Crystal	Space group	Case	Method	Result
Hf3FeIr2	P4/mmm	(001) plane strained biaxially by +2.4%, remaining dimensions unchanged	r2SCAN	spin polarisation near the Fermi level 7.31 %; highest spin moment of any atom 1.882 μB; E(ε) − E(0) 25.15 meV per atom; average in-plane normal stress (+ tensile, − compressive) 9.350 GPa
PdFe15	Pm-3m	-	PBEsol+DMFT	largest paramagnetic-state d-shell local moment at long times 1.934 μB; highest instantaneous on-site magnetic moment of the d electrons 2.424 μB
Sc2Ti2Ni7Pd5	I-42m	-	PBEsol	average volume per atom 13.1 A^3/atom
Ta2MnSe4	C2/m	spins parallel	optB86b-vdW	near-Fermi-level density of states (DOS, window half-width ≈ 0.4 eV) 0.450 states/eV per atom; spin polarisation near the Fermi level 2.66 %; highest spin moment of any atom 3.948 μB